{"compound": "ordered Sn3Te0.5Se0.5", "space_group": "Pmmm", "system": "1 + 1 superlattice", "method": "PBEsol", "calculated E_g [eV]": 0.00}